Task: estimate the DFT-PBEsol result for the band of the antisymmetric deformation of SiH3 bonded to Si (4 modes per cell) at the reacting site after the step Si2H6(g) → SiH3* + SiH3* (at the two atoms of one dimer (bare Si and bare Si)) on otherwise H-saturated 2×1 Si0.5Ge0.5(001) surface (2.5 nm² cell) (remark: not checked against measurements; the product may have lower forms).
Answer: IR intensity per cell with the field normal to the surface 3.2 km/mol

Q: What does r2SCAN+rVV10 give for the band of the symmetric C-H stretch of CH3 bonded to N (3 modes per cell) at the reacting site after the step Hf(NEtMe)4 → Hf(NEtMe)3* + NEtMe* on bare β-Si3N4(0001) (1.5 nm² cell) (remark: not checked against measurements; the product may have lower forms)?
A: The IR intensity per cell with the field normal to the surface is 62 km/mol.

Q: What does r2SCAN+rVV10 give for the band of the scissor of SiH2 bonded to Ge and Si (one mode per cell) at the reacting site after the step Si2H6(g) → Si2H5* + H* (at two bonded surface atoms (bare Ge and bare Ge)) on otherwise H-covered Si(110) (1.3 nm² cell) (remark: not checked against measurements; this method's intensities are noisy on Si and Ge, and weak ones by twofold or more; the product may have lower forms)?
A: The IR intensity per cell with the field normal to the surface is 8.3 km/mol.

Q: What does DFT-PBEsol give for the band of the bend of OH bonded to Si (one mode per cell) at the reacting site after the step O-H* + InMe3 → O-InMe2* + CH4 on hydroxylated α-cristobalite SiO2(101) (single silanols, 4.9 OH/nm²) (1.6 nm² cell) (remark: not checked against measurements; the product may have lower forms; rough, from few k-points)?
A: The infrared band strength per cell, summed over the two in-plane axes is 28 km/mol.

Q: What does DFT-PBEsol give for the band of the O-H stretch of hydrogen-bonded OH bonded to two Hf (the lower in wavenumber of 2 such; one mode per cell) on amorphous HfO2 with 6.7 OH/nm² (1.2 nm² cell) (remark: not checked against measurements; one small patch, and a learned potential made the glass; rough, from few k-points)?
A: The infrared band strength per cell, summed over the two in-plane axes is 1000 km/mol.

Q: What does rev-vdW-DF2 give for the band of the antisymmetric C-H stretch of CH3 bonded to Si (6 modes per cell) at the reacting site after the step O-H* + SiMe3Cl → O-SiMe3* + HCl on surface-hydroxylated α-Al2O3(0001) with bridge-bonded OH at an areal density of 15.3 nm⁻² (1.4 nm² cell) (remark: not checked against measurements; the product may have lower forms)?
A: The IR intensity per cell with the field normal to the surface is 26 km/mol.

Q: What does rev-vdW-DF2 give for the band of the umbrella of CH3 bonded to N (2 modes per cell) at the reacting site after the step Ge-H* + SiMe3(NMe2) → Ge-NMe2* + SiHMe3 on Ge(100)-(2×1), with one H on each dimer atom (1.3 nm² cell) (remark: not checked against measurements; the product may have lower forms)?
A: The IR intensity per cell with the field normal to the surface is 3.4 km/mol.

Q: What does r2SCAN+rVV10 give for the band of the antisymmetric deformation of CH3 bonded to O (2 modes per cell) at the reacting site before the step OMe* + H* → MeOH (earlier: MeOH dissociates at a bond to H) on adsorbate-free Ru(0001) (1.0 nm² cell) (remark: not checked against measurements)?
A: The IR intensity per cell with the field normal to the surface is 0.3 km/mol.